compound  symmetry  functional  remark  V/N [A^3/atom]
cubic C₆N₄  P4̄3m  MACE-MPA-0+D3(BJ) (machine-learned potential)  doubtful  6.5
tetragonal ordered FrNa₀.₅Li₀.₅Se  P4̄m2  PBEsol  -  31.6